Calculated properties

Formula & Space group & Method & Theoretical band gap [eV] \\
\hline
Cu2CdGeSeS3 & P1 & GW (G₀W₀@r2SCAN) & 0.94 \\